Computed values

Lu3Cu3Ga8 [Immm] (r2SCAN structure, axes a < b < c) was studied in r2SCAN + spin-orbit coupling + Boltzmann transport with a constant mean free path (remark: not checked against measurements), where its transverse orbital magnetoresistance Δρ/ρ at Bλ = 100 T nm (averaged over three axes) equals 3.7 %, its transverse orbital magnetoresistance Δρ/ρ at Bλ = 1000 T nm (averaged over three axes) equals 74 %, its ordinary (orbital) longitudinal magnetoresistance averaged over three axes at a field–mean-free-path product of 100 T nm equals 1.5 % and its ordinary (orbital) longitudinal magnetoresistance averaged over three axes at a field–mean-free-path product of 1000 T nm equals 25 %.